| compound | case | method | remark | result |
|---|---|---|---|---|
| bare Ni(111) | ordered monolayer of the phosphonic acid C8H19O3P (R-PO(OH)2 → RPO3* + H2, R = octyl), 3.85 molecules per nm², 1 per cell | optB88-vdW on rev-vdW-DF2 geometries | not checked against measurements | reaction energy per molecule (from the uncoated surface and the gas, negative if favourable) -1.36 eV |
| unfunctionalized RuAl(110) | ordered monolayer of the alcohol C10H5F17O (R-OH → RO* + ½ H2, R = 1H,1H,2H,2H-perfluorodecyl), 2.28 × 10¹⁴ molecules/cm², 2 per cell | BEEF-vdW on rev-vdW-DF2 geometries | not checked against measurements; r2SCAN+rVV10's magnetism here may be an artefact | reaction energy per molecule (from the uncoated surface and the gas, negative if favourable) -1.55 eV; work function of the uncoated surface 4.92 eV |
| bare Ag(111) | ordered monolayer of the phosphonic acid C10H6F17O3P (R-PO(OH)2 → RPO3* + H2, R = 1H,1H,2H,2H-perfluorodecyl), 2.78 molecules per nm², 1 per cell | optB88-vdW on rev-vdW-DF2 geometries | not checked against measurements | reaction energy per molecule (from the uncoated surface and the gas, negative if favourable) -1.16 eV |
| clean (001) surface of monoclinic ZrO2 | ordered monolayer of the thiol C8H18S (R-SH → RS* + H*, R = octyl, H* on a surface anion), 2.48 × 10¹⁴ molecules/cm², 2 per cell | r²SCAN+rVV10 on rev-vdW-DF2 geometries | not checked against measurements; the surface may rebuild to a lower form; includes a rearrangement of the surface | reaction energy per molecule (from the uncoated surface and the gas, negative if favourable) -2.25 eV |
| bare wurtzite ZnO(10-10) | ordered monolayer of the carboxylic acid C13H10O2 (R-COOH → RCOO* + H*, R = biphenyl-4-yl, H* on a surface anion), 3.98 × 10¹⁴ molecules/cm², 2 per cell | r²SCAN+rVV10 on rev-vdW-DF2 geometries | not checked against measurements | reaction energy per molecule (from the uncoated surface and the gas, negative if favourable) -2.99 eV |
| clean rutile TiO2 (110) surface | ordered monolayer of the carboxylic acid C13H23F3O2 (R-COOH → RCOO* + H*, R = 12,12,12-trifluorododecyl, H* on a surface anion), 2.61 × 10¹⁴ molecules/cm², 1 per cell | optB88-vdW on rev-vdW-DF2 geometries | not checked against measurements; sensitive to the slab's thickness | reaction energy per molecule (from the uncoated surface and the gas, negative if favourable) -3.15 eV |
| Si(110), with one H on each top Si atom | ordered monolayer of the alkene C14H28 (Si-H* + R-CH=CH2 → Si-CH2CH2R*, R = dodecyl), 4.79 molecules per nm², 2 per cell | r²SCAN+rVV10 on rev-vdW-DF2 geometries | not checked against measurements | reaction energy per molecule (from the uncoated surface and the gas, negative if favourable) -2.36 eV |
| bare tetragonal SrTiO3(001), SrO-ended | ordered monolayer of the carboxylic acid C7H6O2 (R-COOH → RCOO* + H*, R = phenyl, H* on a surface anion), 3.3 molecules per nm², 1 per cell | BEEF-vdW on rev-vdW-DF2 geometries | not checked against measurements | reaction energy per molecule (from the uncoated surface and the gas, negative if favourable) -2.24 eV |
| bare Cu(110) | ordered monolayer of the phosphonic acid C12H27O3P (R-PO(OH)2 → RPO3H* + ½ H2, R = dodecyl), 3.72 molecules per nm², 1 per cell | BEEF-vdW on rev-vdW-DF2 geometries | not checked against measurements; a thicker slab binds a little more weakly | reaction energy per molecule (from the uncoated surface and the gas, negative if favourable) -2.12 eV |
| bare Pt(111) | ordered monolayer of the carboxylic acid C3H6O2 (R-COOH → RCOO* + ½ H2, R = ethyl), 3.75 molecules per nm², 1 per cell | rev-vdW-DF2 | not checked against measurements | reaction energy per molecule (from the uncoated surface and the gas, negative if favourable) -0.40 eV; reaction energy per area (from the uncoated surface and the gas, negative if favourable) -1.5 eV/nm²; work function of the uncoated surface 5.98 eV |
| bare α-Al2O3(1-102) slab | ordered monolayer of the sulfonic acid C6H6O3S (R-SO3H → RSO3* + H*, R = phenyl, H* on a surface anion), 4.11 × 10¹⁴ molecules/cm², 2 per cell | r²SCAN+rVV10 on rev-vdW-DF2 geometries | not checked against measurements | reaction energy per molecule (from the uncoated surface and the gas, negative if favourable) -3.98 eV |
| unfunctionalized ZrN(100) | ordered monolayer of the phosphonic acid C6H7O3P (R-PO(OH)2 → RPO3H* + ½ H2, R = phenyl), 4.77 × 10¹⁴ molecules/cm², 2 per cell | BEEF-vdW on rev-vdW-DF2 geometries | not checked against measurements | reaction energy per molecule (from the uncoated surface and the gas, negative if favourable) -3.53 eV; work function of the uncoated surface 2.72 eV |
| bare β-Ga2O3(010) | ordered monolayer of the carboxylic acid C5H10O2 (R-COOH → RCOO* + H*, R = butyl, H* on a surface anion), 2.91 molecules per nm², 2 per cell | BEEF-vdW on rev-vdW-DF2 geometries | not checked against measurements; the uncoated surface has a lower, rebuilt form | reaction energy per molecule (from the uncoated surface and the gas, negative if favourable) -2.50 eV |
| hydroxylated monoclinic-phase HfO2 (001), bridging OH density 7.6 per nm² | ordered monolayer of the aminosilane C12H29NSi (O-H* + R-SiMe2(NMe2) → O-SiMe2R* + HNMe2, R = octyl), 2.53 × 10¹⁴ molecules/cm², 2 per cell | rev-vdW-DF2 | not checked against measurements | reaction energy per molecule (from the uncoated surface and the gas, negative if favourable) -1.26 eV; reaction energy per area (from the uncoated surface and the gas, negative if favourable) -3.2 eV/nm² |
| pristine Al(111) | ordered monolayer of the alcohol C4H10O (R-OH → RO* + ½ H2, R = butyl), 4.15 × 10¹⁴ molecules/cm², 2 per cell | rev-vdW-DF2 | not checked against measurements; a thicker slab binds a little more weakly | reaction energy per molecule (from the uncoated surface and the gas, negative if favourable) -1.37 eV; reaction energy per area (from the uncoated surface and the gas, negative if favourable) -5.7 eV/nm² |
| unfunctionalized AlN(10-10) | ordered monolayer of the carboxylic acid C7H6O2 (R-COOH → RCOO* + H*, R = phenyl, H* on a surface anion), 4.32 × 10¹⁴ molecules/cm², 2 per cell | rev-vdW-DF2 | not checked against measurements | reaction energy per molecule (from the uncoated surface and the gas, negative if favourable) -4.30 eV; reaction energy per area (from the uncoated surface and the gas, negative if favourable) -18.6 eV/nm² |
| 4H-SiC(0001), with one OH on each top Si atom | ordered monolayer of the aminosilane C12H29NSi (O-H* + R-SiMe2(NMe2) → O-SiMe2R* + HNMe2, R = octyl), 2.04 × 10¹⁴ molecules/cm², 1 per cell | BEEF-vdW on rev-vdW-DF2 geometries | not checked against measurements; on the hexagonally stacked one of this polytype's two terraces | reaction energy per molecule (from the uncoated surface and the gas, negative if favourable) -0.60 eV |
| pristine Au(111) | ordered monolayer of the phosphonic acid C4H11O3P (R-PO(OH)2 → RPO3* + H2, R = butyl), 4.58 × 10¹⁴ molecules/cm², 1 per cell | rev-vdW-DF2 | not checked against measurements; without the herringbone reconstruction | reaction energy per molecule (from the uncoated surface and the gas, negative if favourable) 1.01 eV; reaction energy per area (from the uncoated surface and the gas, negative if favourable) 4.6 eV/nm²; work function of the uncoated surface 5.44 eV |
| pristine W(110) | ordered monolayer of the carboxylic acid C12H25NO2 (R-COOH → RCOO* + ½ H2, R = 11-aminoundecyl), 4.04 × 10¹⁴ molecules/cm², 2 per cell | BEEF-vdW on rev-vdW-DF2 geometries | not checked against measurements; a carboxylate has bent over, and binds through its carbon too | reaction energy per molecule (from the uncoated surface and the gas, negative if favourable) -2.56 eV |
| bare NiAl(110) | ordered monolayer of the alcohol C12H26O (R-OH → RO* + ½ H2, R = dodecyl), 3.46 molecules per nm², 2 per cell | r²SCAN+rVV10 on rev-vdW-DF2 geometries | not checked against measurements | reaction energy per molecule (from the uncoated surface and the gas, negative if favourable) -1.78 eV; work function of the uncoated surface 4.86 eV |